DFT results

Mn3NiF8 [P2/m], Ni_Mn^0 defect (site 2 of 2), supercell size: 24 atoms; r2SCAN meta-GGA; net spin magnetization integrated over the cell 9 μ_B; maximum spin magnetic moment on a single atom 4.605 μ_B
α-quartz GeO2 [P3221], Bi substituting for Ge, 16.7% Bi; WC; net spin magnetization integrated over the cell 1 μ_B; maximum spin magnetic moment on a single atom 0.285 μ_B
MgAgAs-type LuNiSb, Sb_Ni^0 defect, supercell size: 24 atoms; r2SCAN meta-GGA (remark: doubtful); net spin magnetization integrated over the cell 0.318 μ_B; maximum spin magnetic moment on a single atom 0.028 μ_B
CsY2CAs [P4mm], P_C defect, sublattice concentration 1/6; HSEsol (remark: doubtful); net spin magnetization integrated over the cell 1 μ_B
Li16Nb2N8O [R-3], V_Li^0 defect (next to 6 Li and 4 N), supercell size: 27 atoms; vdW-DF; net spin magnetization integrated over the cell 1 μ_B; maximum spin magnetic moment on a single atom 0.195 μ_B
WMoS2Te2 [P-6m2], neutral S vacancy, 24-atom cell; HSEsol (remark: doubtful); net spin magnetization integrated over the cell 0.490 μ_B; maximum spin magnetic moment on a single atom 0.095 μ_B
ordered Zr0.5Hf0.5O2 [I-4m2], V_Hf^0 defect, supercell size: 30 atoms; GGA-PBEsol; net spin magnetization integrated over the cell 4 μ_B; maximum spin magnetic moment on a single atom 0.534 μ_B
ordered MoS0.5Te1.5 [P3m1], Sb_Te defect (site 3 of 3), doped with 8.33% antimony; DFT-LDA (remark: doubtful); net spin magnetization integrated over the cell 0.342 μ_B; maximum spin magnetic moment on a single atom 0.049 μ_B
ordered Mg0.25Zn0.75O [P3m1], V_Zn^0 defect (site 4 of 6), supercell size: 48 atoms; PW91 (remark: doubtful: the moment doesn't fit the electron count, so bands are partly filled on this k-mesh); net spin magnetization integrated over the cell 1.748 μ_B; maximum spin magnetic moment on a single atom 0.345 μ_B
HfSnSi2O8 [I-4m2], B substituting for Si (site 1 of 2), 12.5% B; WC; net spin magnetization integrated over the cell 1 μ_B; maximum spin magnetic moment on a single atom 0.134 μ_B
Cd6SSe5 [Cm], V_Cd^0 defect (site 5 of 6), supercell size: 24 atoms; r2SCAN+D3(BJ) (remark: doubtful: the moment doesn't fit the electron count, so bands are partly filled on this k-mesh); net spin magnetization integrated over the cell 1.16 μ_B; maximum spin magnetic moment on a single atom 0.183 μ_B
rock-salt RbCl, V_Cl^0 defect, supercell size: 32 atoms; AM05 (remark: doubtful); net spin magnetization integrated over the cell 1 μ_B
Mg3B2O6 [Pnnm], neutral B vacancy, 44-atom cell; GGA-PBE; net spin magnetization integrated over the cell 3 μ_B; maximum spin magnetic moment on a single atom 0.895 μ_B
Hf3SnO8 [Immm], Al substituting for Hf (site 1 of 2), 1 in 6; GGA-PBEsol (remark: doubtful: the moment doesn't fit the electron count, so bands are partly filled on this k-mesh); net spin magnetization integrated over the cell 0.646 μ_B; maximum spin magnetic moment on a single atom 0.092 μ_B
matlockite-type BaFBr, V_F^0 defect, supercell size: 24 atoms; GGA-PBEsol (remark: doubtful); net spin magnetization integrated over the cell 0.999 μ_B
hexagonal MgRbBO3 [P63/mmc], Zn replacing B, substitution level 1/6; r2SCAN meta-GGA; net spin magnetization integrated over the cell 0.991 μ_B; maximum spin magnetic moment on a single atom 0.156 μ_B
Sc2InAlO6 [R3], neutral In vacancy, 40-atom cell; r2SCAN+D3(BJ)-ATM; net spin magnetization integrated over the cell 3 μ_B; maximum spin magnetic moment on a single atom 0.571 μ_B
rhombohedral Ca3SiO5 [R3m], As substituting for O (site 1 of 9), 1 in 15; PBE+D3(BJ); net spin magnetization integrated over the cell 1 μ_B; maximum spin magnetic moment on a single atom 0.579 μ_B
ordered LiTa0.5Nb0.5O3 [R3], H_i^0 defect, supercell size: 40 atoms; GGA-PBE (remark: doubtful); net spin magnetization integrated over the cell 0.323 μ_B; maximum spin magnetic moment on a single atom 0.099 μ_B
normal spinel Zn2SnO4, N_O defect, doped with 6.25% nitrogen; GGA-PBE; net spin magnetization integrated over the cell 1 μ_B; maximum spin magnetic moment on a single atom 0.425 μ_B
FeSbO4 [F222], V_Sb^0 defect, supercell size: 36 atoms; r2SCAN meta-GGA; net spin magnetization integrated over the cell 1 μ_B; maximum spin magnetic moment on a single atom 3.821 μ_B
NbMoSe2Te2 [P-6m2], V substituting for Nb, 11.1% V; PBE+D3(BJ); net spin magnetization integrated over the cell 1.64 μ_B; maximum spin magnetic moment on a single atom 0.987 μ_B
MgSiO3 [C2/m], Al substituting for Mg, 1 in 6; PBE+D3 (remark: doubtful); net spin magnetization integrated over the cell 0.333 μ_B; maximum spin magnetic moment on a single atom 0.254 μ_B
zinc-blende ZnS, Ga_Zn defect, sublattice concentration 1/16; GGA-PBE; net spin magnetization integrated over the cell 0.926 μ_B; maximum spin magnetic moment on a single atom 0.209 μ_B